{"formula": "Ca3Zn", "sg": "Cmcm", "case": "neutral B interstitial, 24-atom cell, Ca-rich", "xc": "GGA-PBEsol", "remark": "doubtful", "formation energy E_f [eV]": 1.0}
{"formula": "Sn3Y10As3", "sg": "P-62m", "case": "neutral interstitial oxygen, 32-atom supercell, referenced to the pure elements", "xc": "r2SCAN+D3(BJ)", "formation energy E_f [eV]": -6.0}
{"formula": "Al4Au4Ba3", "sg": "I-42m", "case": "neutral aluminum vacancy, 33-atom supercell, referenced to the pure elements", "xc": "r²SCAN", "formation energy E_f [eV]": 0.5}
{"formula": "Al3Ni7", "sg": "C2/m", "case": "neutral aluminum vacancy (next to 2 Al and 10 Ni), 30-atom simulation cell, Ni-rich chemical potentials", "xc": "LDA", "remark": "doubtful: it includes the strain energy of another functional's geometry", "formation energy E_f [eV]": 1.9}
{"formula": "NiCoZr4", "sg": "I422", "case": "neutral cobalt on the nickel site, 24-atom supercell, referenced to the pure elements", "xc": "N12", "remark": "doubtful: it includes the strain energy of another functional's geometry", "formation energy E_f [eV]": 0.1}
{"formula": "Mo2WS6", "sg": "Cm", "case": "neutral sulfur on the molybdenum site, 36-atom supercell, referenced to the pure elements", "xc": "HSE06+D3(BJ)", "remark": "doubtful: it includes the strain energy of another functional's geometry", "formation energy E_f [eV]": 6.5}
{"formula": "ZnPtRhSc", "sg": "F-43m", "case": "neutral rhodium on the platinum site, 32-atom supercell, referenced to the pure elements", "xc": "GGA-PBEsol", "formation energy E_f [eV]": 0.1}
{"formula": "CuCo4Ta", "sg": "F-43m", "case": "neutral copper on the cobalt site, 24-atom supercell, referenced to the pure elements", "xc": "GGA-PBEsol", "formation energy E_f [eV]": 0.3}
{"formula": "Sn4Ge4SeTe7", "sg": "P1", "case": "neutral tellurium on the germanium site (site 2 of 4), 32-atom supercell, referenced to the pure elements", "xc": "HSE", "remark": "doubtful: it includes the strain energy of another functional's geometry", "formation energy E_f [eV]": 0.9}
{"formula": "NbWMo6", "sg": "P4/mmm", "case": "neutral W vacancy, 32-atom cell, from the pure elements", "xc": "HSE", "remark": "doubtful: it includes the strain energy of another functional's geometry", "formation energy E_f [eV]": 4.4}
{"formula": "Ga2Cu2NiPdZr2", "sg": "P-4m2", "case": "neutral zirconium vacancy, 32-atom supercell, referenced to the pure elements", "xc": "r²SCAN", "formation energy E_f [eV]": 0.7}
{"formula": "AuMn2Zr3", "sg": "P4/mmm", "case": "neutral zirconium vacancy (14-fold site), 24-atom supercell, referenced to the pure elements", "xc": "GGA-PBEsol", "remark": "doubtful: the cells may be in different spin or electronic states, so their differences needn't come from the stated change", "formation energy E_f [eV]": 4.6}